Simulation summary

Compound & Symmetry & Method & Formation energy [eV per atom] \\
\hline
RbBa₂YTe₄ & Cmmm & r2SCAN+rVV10 & -1.9 \\
NaBa₄AgAs₂Te₂ & Pmmn & r2SCAN+rVV10 & -1.4 \\